According to TASK, rutile VO2 in P42/mnm (at 4.5 GPa) has a density of states within about 0.2 eV of the Fermi level of 0.442 states/eV per atom, a spin polarisation near the Fermi level of 100 % and a largest spin moment on one atom of 1.217 μB.
According to r2SCAN, tetragonal SnPb5SiC in #82 has a density of states within about 0.4 eV of the Fermi level of 0.239 states/eV per atom and a highest zone-centre vibration of the computed cell of 432.8 cm⁻¹.
According to DD-RSH-CAM, rhombohedral ordered BaS0.5Te0.5 in #160 has a calculated smallest direct gap of 3.142 eV.
At the r2SCAN+rVV10 level, BaNi2Si in Pmmn shows a formation energy of -0.47 eV/atom.